Crystal & Space group & System & Functional & Remark & Density of electronic states g(E) within roughly 0.4 eV on either side of the Fermi level [states/eV per atom] \\
\hline
NbS2Sn & P63/mmc, no. 194 & - & MS2 & doubtful & 0.348 \\
C3Pb3Si2 & - & neutral missing C atom (site 2 of 3) in a sheet, 32 atoms per supercell & PBEsol & doubtful & 0.267 \\
BaSrNb2O6 & P4/mmm & neutral Nb vacancy, 30-atom cell & PBE & - & 0.148 \\
rutile rhodium(IV) oxide & - & In replacing Rh, site fraction 1/8 & PBE & - & 0.592 \\
ordered Zr0.25Ti0.75N & Pm-3m, no. 221 & - & PBE & - & 0.414 \\
C15 Zn2Zr & Fd-3m, no. 227 & Nb replacing Zr, site fraction 1/8 & LDA & - & 0.947 \\
AsB2N & P3m1, no. 156 & - & PBE & - & 0.047 \\
L12 LaPb3 & Pm-3m & - & PBE+D3(BJ) & - & 0.637 \\
Al2NbRu4Ti & R-3m, no. 166 & neutral missing Al atom, 32 atoms per supercell & r2SCAN & doubtful & 0.632 \\
C2TaZr & R-3m, no. 166 & neutral missing C atom, 28 atoms per supercell & PBE & - & 0.268 \\
W2RuIrO8 & Cmm2 & neutral Ir-on-W antisite (site 2 of 2), 24-atom cell & r2SCAN+rVV10 & doubtful: the average over energy may be far from the value at the Fermi level itself, and can even change the other way & 0.267 \\
Co3GeSi2Ti3 & P31m, no. 157 & - & RPBE & doubtful: the average over energy may be far from the value at the Fermi level itself, and can even change the other way & 0.705 \\
Cu3Ni3Sb2 & P-4m2, no. 115 & Si replacing Sb (next to 4 Cu and 8 Ni), 25% Si-doped & AM05 & - & 0.557 \\
AlGaTi & I-4m2, no. 119 & - & PBE & - & 0.444 \\
MgIn5 & P-62m & - & r2SCAN & - & 0.451 \\
PbAlGeH & P3m1 & - & MS2 & - & 0.162 \\